Computed values

According to ωB97M-V//ωB97X-D3(BJ), gaseous Cr(CO)4(CNMe) (name: tetracarbonyl(methyl isocyanide)chromium) has a change in the anion's energy on relaxing from the neutral's geometry of -0.29 eV.
At the ωB97M-V//ωB97X-D3(BJ) level, gaseous TeCl(NHtBu) (name: (tert-butylamido)chlorotellurium) shows a change in the anion's energy on relaxing from the neutral's geometry of -1.28 eV.